Relaxed structures from a DFT study of S on Si's site at the Lomer edge dislocation in Si (Fd-3m)

They can include metastable forms and reference structures, such as a clean host or a free molecule. Learned potentials proposed many of the starting structures, and made any amorphous part.

The defect in the dipole's cell (SSi559), relaxed in r2SCAN:
560
Lattice="19.118 -19.3038 -1.9265 19.1181 19.3038 1.9234 0 0 15.3992" pbc="T T T"
Si 19.194 -17.249 -0.002
Si 21.211 -15.867 -0.002
Si 17.384 -15.842 -0.002
Si 15.893 -11.678 -0.001
Si 19.627 -11.74 -0.002
Si 23.468 -11.735 -0.002
Si 12.127 -11.553 -0.002
Si 25.449 -10.373 -0.002
Si 14.052 -10.287 -0.001
Si 17.783 -10.317 -0.001
Si 21.551 -10.347 -0.002
Si 8.277 -6.472 0
Si 12.122 -6.468 -0.001
Si 15.842 -6.292 -0.001
Si 19.547 -6.187 -0.002
Si 23.409 -6.171 -0.002
Si 27.365 -6.053 -0.002
Si 31.277 -6.035 -0.002
Si 10.199 -5.237 -0.001
Si 6.495 -5.022 -0.001
Si 13.906 -5.017 -0.001
Si 17.6 -4.797 -0.002
Si 21.413 -4.8 -0.002
Si 25.315 -4.761 -0.002
Si 33.338 -4.738 -0.002
Si 29.318 -4.576 -0.002
Si 9.008 -1.242 -0.001
Si 11.39 -1.241 0
Si 22.848 -0.938 -0.001
Si 5.412 -0.765 0
Si 14.976 -0.75 -0.001
Si 1.54 -0.708 0
Si 35.902 -0.665 -0.003
Si 18.834 -0.616 -0.001
Si 26.661 -0.559 -0.003
Si 31.962 -0.544 -0.003
Si 18.847 -18.592 1.924
Si 17.575 -14.485 1.923
Si 21.391 -14.497 1.923
Si 19.527 -13.107 1.923
Si 23.393 -13.137 1.923
Si 15.822 -12.991 1.924
Si 10.195 -9.012 1.923
Si 14.057 -9.001 1.923
Si 17.787 -8.979 1.922
Si 21.555 -8.956 1.923
Si 25.453 -8.94 1.923
Si 29.316 -8.933 1.924
Si 8.263 -7.748 1.925
Si 12.129 -7.745 1.923
Si 15.903 -7.611 1.921
Si 19.633 -7.559 1.921
Si 23.476 -7.574 1.923
Si 27.384 -7.495 1.926
Si 10.204 -3.991 1.924
Si 6.589 -3.721 1.924
Si 13.823 -3.712 1.922
Si 17.442 -3.399 1.893
Si 21.264 -3.439 1.933
Si 33.466 -3.34 1.923
Si 29.321 -3.113 1.923
Si 8.513 -2.478 1.923
Si 11.894 -2.474 1.924
Si 4.99 -2.099 1.925
Si 15.42 -2.084 1.918
Si 23.173 -2.124 1.949
Si 19.286 -1.994 1.907
Si 35.57 -2.019 1.922
Si 27.074 -1.907 1.925
Si 31.57 -1.895 1.922
Si 7.934 1.895 1.924
Si 12.431 1.9 1.926
Si 3.935 2.021 1.925
Si 16.399 2.047 1.935
Si 24.076 2.053 1.898
Si 34.514 2.101 1.922
Si 27.609 2.466 1.916
Si 30.993 2.48 1.923
Si 10.183 3.113 1.925
Si 6.039 3.343 1.924
Si 14.311 3.361 1.929
Si 22.104 3.444 1.892
Si 18.186 3.519 1.942
Si 25.67 3.692 1.912
Si 32.916 3.724 1.923
Si 29.295 3.987 1.921
Si 8.256 7.481 1.925
Si 12.126 7.486 1.926
Si 16.02 7.593 1.93
Si 19.871 7.574 1.926
Si 23.608 7.623 1.923
Si 27.376 7.742 1.922
Si 10.193 8.924 1.925
Si 14.044 8.949 1.927
Si 17.948 8.967 1.926
Si 21.721 8.989 1.923
Si 25.454 9.008 1.924
Si 29.309 9.01 1.922
Si 23.684 12.996 1.923
Si 16.112 13.141 1.925
Si 19.978 13.112 1.924
Si 18.114 14.5 1.924
Si 21.931 14.489 1.924
Si 25.232 -3.412 1.963
Si 20.174 2.193 1.969
Si 19.195 -17.249 3.848
Si 21.213 -15.867 3.848
Si 17.386 -15.842 3.848
Si 15.893 -11.678 3.848
Si 19.626 -11.74 3.848
Si 23.468 -11.735 3.848
Si 12.126 -11.554 3.847
Si 25.449 -10.373 3.849
Si 14.051 -10.288 3.847
Si 17.783 -10.316 3.847
Si 21.55 -10.347 3.848
Si 12.123 -6.469 3.848
Si 15.85 -6.281 3.835
Si 19.54 -6.194 3.848
Si 31.276 -6.031 3.849
Si 10.199 -5.238 3.849
Si 6.495 -5.023 3.849
Si 13.907 -5.017 3.846
Si 17.61 -4.779 3.827
Si 21.41 -4.819 3.85
Si 33.338 -4.737 3.848
Si 29.317 -4.575 3.85
Si 9.006 -1.243 3.848
Si 11.388 -1.244 3.85
Si 5.411 -0.765 3.85
Si 14.978 -0.759 3.846
Si 1.539 -0.708 3.85
Si 18.843 -0.708 3.849
Si 22.739 -0.703 3.814
Si 35.901 -0.665 3.847
Si 26.664 -0.553 3.845
Si 31.958 -0.543 3.847
Si 7.546 0.544 3.849
Si 12.84 0.549 3.848
Si 3.603 0.668 3.85
Si 16.778 0.682 3.846
Si 20.652 0.702 3.798
Si 24.523 0.755 3.843
Si 34.092 0.768 3.847
Si 28.115 1.243 3.847
Si 30.497 1.245 3.847
Si 6.166 4.74 3.849
Si 21.903 4.798 3.839
Si 25.595 5.004 3.837
Si 33.012 5.025 3.847
Si 29.306 5.236 3.845
Si 8.228 6.035 3.85
Si 19.964 6.203 3.848
Si 23.666 6.292 3.836
Si 27.378 6.461 3.843
Si 31.228 6.474 3.846
Si 21.724 10.323 3.849
Si 25.456 10.293 3.848
Si 19.88 11.745 3.849
Si 23.615 11.682 3.848
Si 22.121 15.845 3.849
Si 18.293 15.871 3.849
Si 20.311 17.252 3.848
Si 8.277 -6.474 3.85
Si 23.412 -6.181 3.854
Si 27.377 -6.069 3.866
Si 25.331 -4.79 3.876
Si 10.188 4.573 3.851
Si 14.202 4.753 3.856
Si 18.074 4.852 3.878
Si 12.145 6.042 3.853
Si 16.079 6.199 3.861
Si 14.053 10.378 3.853
Si 17.954 10.355 3.851
Si 16.036 11.74 3.85
Si 12.129 11.825 3.851
Si 20.306 2.059 5.748
Si 18.847 -18.592 5.773
Si 17.575 -14.485 5.773
Si 21.392 -14.497 5.773
Si 19.528 -13.107 5.773
Si 23.394 -13.138 5.772
Si 15.823 -12.991 5.773
Si 10.194 -9.015 5.773
Si 14.059 -8.996 5.768
Si 17.784 -8.981 5.773
Si 21.553 -8.958 5.773
Si 25.454 -8.943 5.776
Si 29.32 -8.938 5.78
Si 8.259 -7.754 5.774
Si 12.127 -7.746 5.772
Si 15.906 -7.603 5.763
Si 19.629 -7.561 5.773
Si 23.476 -7.579 5.776
Si 27.391 -7.505 5.784
Si 10.198 -3.992 5.774
Si 6.586 -3.721 5.774
Si 13.812 -3.718 5.773
Si 17.399 -3.45 5.77
Si 21.225 -3.445 5.77
Si 25.172 -3.356 5.772
Si 33.462 -3.339 5.772
Si 29.312 -3.111 5.773
Si 8.509 -2.477 5.773
Si 11.887 -2.477 5.774
Si 4.988 -2.098 5.775
Si 15.408 -2.093 5.771
Si 19.214 -2.051 5.773
Si 23.062 -2.028 5.764
Si 35.568 -2.018 5.772
Si 27.057 -1.899 5.772
Si 31.565 -1.893 5.772
Si 7.938 1.894 5.774
Si 12.447 1.897 5.774
Si 3.936 2.021 5.774
Si 16.446 2.027 5.774
Si 24.101 2.088 5.769
Si 34.517 2.101 5.772
Si 27.62 2.478 5.772
Si 30.996 2.478 5.772
Si 10.191 3.11 5.774
Si 6.042 3.341 5.774
Si 14.339 3.346 5.774
Si 18.284 3.443 5.771
Si 22.118 3.456 5.77
Si 25.694 3.716 5.771
Si 32.919 3.723 5.772
Si 29.309 3.995 5.773
Si 8.256 7.481 5.775
Si 12.126 7.486 5.777
Si 16.024 7.589 5.785
Si 19.876 7.568 5.775
Si 23.603 7.61 5.766
Si 27.375 7.739 5.769
Si 10.193 8.925 5.777
Si 14.047 8.947 5.78
Si 17.951 8.962 5.775
Si 21.723 8.985 5.772
Si 25.449 9 5.769
Si 29.307 9.008 5.77
Si 23.684 12.995 5.773
Si 16.112 13.142 5.775
Si 19.978 13.112 5.774
Si 18.114 14.5 5.774
Si 21.931 14.489 5.774
Si 19.195 -17.249 7.698
Si 21.212 -15.867 7.698
Si 17.386 -15.842 7.698
Si 15.891 -11.678 7.698
Si 19.625 -11.74 7.698
Si 23.468 -11.737 7.697
Si 12.131 -11.547 7.7
Si 25.451 -10.378 7.697
Si 14.057 -10.278 7.699
Si 17.78 -10.317 7.698
Si 21.549 -10.349 7.697
Si 8.274 -6.475 7.697
Si 12.118 -6.471 7.698
Si 15.834 -6.302 7.698
Si 19.535 -6.194 7.698
Si 23.402 -6.174 7.697
Si 27.356 -6.044 7.697
Si 31.272 -6.03 7.697
Si 10.195 -5.24 7.698
Si 6.493 -5.023 7.699
Si 13.903 -5.02 7.698
Si 17.587 -4.808 7.698
Si 21.403 -4.811 7.698
Si 25.294 -4.748 7.697
Si 33.335 -4.736 7.697
Si 29.311 -4.572 7.697
Si 9.006 -1.244 7.698
Si 11.388 -1.244 7.699
Si 5.411 -0.765 7.699
Si 14.98 -0.762 7.698
Si 1.539 -0.708 7.699
Si 18.853 -0.707 7.698
Si 22.726 -0.681 7.698
Si 35.901 -0.665 7.697
Si 26.663 -0.549 7.698
Si 31.958 -0.542 7.697
Si 7.546 0.544 7.699
Si 12.844 0.547 7.699
Si 3.603 0.668 7.699
Si 16.787 0.672 7.698
Si 20.662 0.709 7.698
Si 24.527 0.76 7.698
Si 34.093 0.768 7.697
Si 28.117 1.244 7.697
Si 30.499 1.246 7.698
Si 10.193 4.571 7.698
Si 6.168 4.739 7.699
Si 14.215 4.743 7.698
Si 18.109 4.811 7.699
Si 21.922 4.812 7.698
Si 25.604 5.018 7.698
Si 33.013 5.025 7.697
Si 29.312 5.241 7.698
Si 8.231 6.032 7.698
Si 12.155 6.034 7.697
Si 16.104 6.173 7.699
Si 19.974 6.197 7.698
Si 23.676 6.305 7.698
Si 27.387 6.469 7.698
Si 31.233 6.479 7.698
Si 21.726 10.321 7.698
Si 25.452 10.283 7.697
Si 14.051 10.383 7.699
Si 17.955 10.354 7.699
Si 16.037 11.739 7.699
Si 19.881 11.743 7.698
Si 23.616 11.68 7.697
Si 12.127 11.827 7.7
Si 22.119 15.845 7.698
Si 18.291 15.871 7.699
Si 20.309 17.252 7.698
Si 18.847 -18.593 9.623
Si 17.574 -14.485 9.623
Si 21.391 -14.497 9.623
Si 19.527 -13.107 9.623
Si 23.392 -13.138 9.622
Si 15.822 -12.99 9.623
Si 10.196 -9.011 9.625
Si 14.061 -8.995 9.629
Si 17.784 -8.981 9.624
Si 21.553 -8.958 9.621
Si 25.455 -8.944 9.619
Si 29.321 -8.94 9.614
Si 8.264 -7.747 9.624
Si 12.129 -7.744 9.625
Si 15.907 -7.603 9.633
Si 19.629 -7.562 9.623
Si 23.476 -7.58 9.619
Si 27.391 -7.506 9.61
Si 10.197 -3.993 9.623
Si 6.586 -3.721 9.624
Si 13.811 -3.718 9.624
Si 17.399 -3.45 9.626
Si 21.225 -3.444 9.625
Si 25.171 -3.356 9.623
Si 33.462 -3.339 9.622
Si 29.312 -3.111 9.622
Si 8.509 -2.477 9.623
Si 11.886 -2.478 9.623
Si 4.988 -2.099 9.624
Si 15.408 -2.093 9.625
Si 19.214 -2.051 9.623
Si 23.062 -2.028 9.632
Si 35.568 -2.018 9.621
Si 27.057 -1.899 9.623
Si 31.565 -1.893 9.622
Si 7.938 1.894 9.623
Si 12.446 1.897 9.623
Si 3.936 2.021 9.624
Si 16.445 2.028 9.622
Si 20.306 2.059 9.648
Si 24.101 2.089 9.627
Si 34.517 2.101 9.622
Si 27.62 2.477 9.622
Si 30.997 2.478 9.623
Si 10.191 3.11 9.623
Si 6.042 3.341 9.623
Si 14.339 3.347 9.623
Si 18.284 3.443 9.626
Si 22.118 3.456 9.627
Si 25.694 3.716 9.624
Si 32.919 3.724 9.622
Si 29.308 3.994 9.623
Si 8.259 7.477 9.623
Si 12.132 7.479 9.621
Si 16.025 7.589 9.613
Si 19.877 7.568 9.621
Si 23.604 7.61 9.629
Si 27.376 7.74 9.627
Si 10.201 8.913 9.622
Si 14.048 8.946 9.618
Si 17.952 8.962 9.622
Si 21.724 8.985 9.623
Si 25.451 9.001 9.627
Si 29.309 9.009 9.624
Si 23.683 12.995 9.622
Si 16.11 13.142 9.623
Si 19.977 13.112 9.623
Si 18.113 14.5 9.623
Si 21.93 14.489 9.623
Si 19.194 -17.249 11.548
Si 21.211 -15.867 11.547
Si 17.384 -15.842 11.548
Si 15.893 -11.678 11.549
Si 19.626 -11.74 11.548
Si 23.467 -11.735 11.547
Si 12.127 -11.553 11.549
Si 25.449 -10.374 11.546
Si 10.191 -10.294 11.549
Si 14.051 -10.287 11.549
Si 17.783 -10.316 11.549
Si 21.55 -10.347 11.547
Si 8.278 -6.472 11.549
Si 19.54 -6.194 11.547
Si 23.412 -6.181 11.541
Si 27.378 -6.07 11.529
Si 31.277 -6.034 11.545
Si 10.2 -5.237 11.55
Si 6.495 -5.022 11.549
Si 21.41 -4.819 11.546
Si 25.331 -4.79 11.519
Si 33.338 -4.738 11.546
Si 29.318 -4.577 11.544
Si 9.006 -1.244 11.548
Si 11.388 -1.244 11.548
Si 5.411 -0.765 11.549
Si 14.977 -0.759 11.55
Si 1.539 -0.708 11.549
Si 18.842 -0.707 11.547
Si 35.901 -0.665 11.546
Si 31.958 -0.543 11.547
Si 7.546 0.544 11.548
Si 12.84 0.549 11.549
Si 3.603 0.668 11.549
Si 16.777 0.682 11.55
Si 34.093 0.767 11.546
Si 28.115 1.242 11.547
Si 30.498 1.245 11.548
Si 10.188 4.572 11.547
Si 6.166 4.739 11.548
Si 14.203 4.751 11.543
Si 18.074 4.853 11.519
Si 33.012 5.026 11.547
Si 29.307 5.239 11.549
Si 8.228 6.033 11.548
Si 12.147 6.039 11.546
Si 16.079 6.199 11.537
Si 19.965 6.203 11.548
Si 31.229 6.476 11.547
Si 21.724 10.323 11.547
Si 25.457 10.293 11.547
Si 14.054 10.378 11.545
Si 17.954 10.354 11.546
Si 16.036 11.74 11.547
Si 19.88 11.745 11.547
Si 23.615 11.683 11.547
Si 12.129 11.824 11.546
Si 22.119 15.845 11.548
Si 18.292 15.871 11.548
Si 20.309 17.252 11.548
Si 12.123 -6.468 11.55
Si 15.851 -6.28 11.562
Si 13.908 -5.016 11.552
Si 17.61 -4.779 11.569
Si 22.739 -0.703 11.582
Si 26.664 -0.553 11.55
Si 20.652 0.702 11.598
Si 24.523 0.755 11.553
Si 21.903 4.799 11.558
Si 25.595 5.005 11.558
Si 23.666 6.293 11.559
Si 27.379 6.461 11.552
Si 25.232 -3.412 13.431
Si 23.173 -2.123 13.448
Si 20.174 2.194 13.427
Si 18.847 -18.593 13.473
Si 17.575 -14.486 13.473
Si 21.391 -14.497 13.472
Si 19.527 -13.107 13.472
Si 23.392 -13.137 13.472
Si 15.822 -12.992 13.473
Si 10.195 -9.012 13.474
Si 14.057 -9 13.474
Si 17.787 -8.979 13.474
Si 21.555 -8.956 13.472
Si 25.453 -8.94 13.472
Si 29.316 -8.933 13.471
Si 8.263 -7.748 13.474
Si 12.129 -7.745 13.474
Si 15.903 -7.611 13.476
Si 19.633 -7.559 13.474
Si 23.476 -7.574 13.472
Si 27.384 -7.495 13.469
Si 10.205 -3.99 13.474
Si 6.589 -3.72 13.474
Si 13.823 -3.712 13.475
Si 17.441 -3.399 13.503
Si 21.264 -3.439 13.462
Si 33.466 -3.341 13.472
Si 29.322 -3.114 13.472
Si 8.513 -2.478 13.474
Si 11.895 -2.473 13.474
Si 4.99 -2.098 13.474
Si 15.42 -2.084 13.479
Si 19.285 -1.994 13.489
Si 35.57 -2.019 13.472
Si 27.074 -1.908 13.469
Si 31.57 -1.896 13.472
Si 7.934 1.895 13.473
Si 12.431 1.9 13.471
Si 3.934 2.021 13.474
Si 16.4 2.046 13.462
Si 24.076 2.054 13.498
Si 34.514 2.101 13.471
Si 27.609 2.467 13.477
Si 30.993 2.48 13.472
Si 10.184 3.112 13.473
Si 6.039 3.342 13.473
Si 14.312 3.359 13.469
Si 22.104 3.444 13.504
Si 18.186 3.519 13.455
Si 25.67 3.692 13.482
Si 32.916 3.724 13.471
Si 29.296 3.989 13.473
Si 8.256 7.481 13.473
Si 12.125 7.486 13.471
Si 16.021 7.593 13.468
Si 19.871 7.574 13.47
Si 23.608 7.623 13.472
Si 27.376 7.743 13.473
Si 10.192 8.924 13.471
Si 14.044 8.948 13.471
Si 17.948 8.967 13.472
Si 21.721 8.989 13.473
Si 25.454 9.008 13.472
Si 23.684 12.996 13.472
Si 16.112 13.141 13.473
Si 19.978 13.112 13.473
Si 18.114 14.5 13.473
Si 21.931 14.489 13.473
Si 7.546 0.544 15.399
Si 12.837 0.557 15.399
Si 3.603 0.668 15.399
Si 16.753 0.723 15.398
Si 24.488 0.672 15.398
Si 34.093 0.767 15.396
S 20.359 1.032 15.397
Si 28.122 1.228 15.396
Si 30.503 1.245 15.397
Si 10.186 4.573 15.398
Si 6.165 4.74 15.398
Si 14.199 4.752 15.398
Si 21.912 4.834 15.398
Si 18.067 4.862 15.398
Si 25.599 5.011 15.397
Si 33.012 5.024 15.397
Si 29.307 5.237 15.397
Si 8.227 6.035 15.398
Si 12.143 6.043 15.398
Si 16.073 6.205 15.398
Si 19.959 6.213 15.398
Si 23.679 6.312 15.397
Si 27.382 6.465 15.397
Si 31.228 6.473 15.397
Si 21.723 10.324 15.398
Si 25.456 10.293 15.398
Si 14.053 10.379 15.398
Si 17.953 10.355 15.398
Si 16.035 11.74 15.398
Si 19.879 11.746 15.398
Si 23.615 11.683 15.397
Si 12.129 11.825 15.398
Si 22.12 15.845 15.398
Si 18.293 15.87 15.398
Si 20.311 17.252 15.398
